[PET-OMat-S (machine-learned potential)] Mn2NiPd (P4/nmm) (remark: not the ground state): second-order elastic constant C44 = 88.75 GPa, ν_VRH = 0.355, polycrystalline longitudinal sound velocity = 5.581 km s⁻¹, aggregate shear-wave velocity V_S = 2.645 km s⁻¹, Debye characteristic temperature from elastic data = 375.1 K
[r2SCAN+rVV10] Tl2SnF2Cl4 (C2/m), -1% biaxial strain in the (001) plane: longest Tl–neighbour distance in the first coordination sphere = 2.924 Å, strain perpendicular to the (001) plane = 1.099 %
[BEEF-vdW] TiNi4Ga3 (I4/mmm): mean atomic volume = 12.7 Å3/atom
[HSE06+D3(BJ)] C6H2F4O2 (P21/c), +3% biaxial strain in the (010) plane, other dimensions held (remark: doubtful): hole conductivity effective mass (directional harmonic mean) = 3.426 mₑ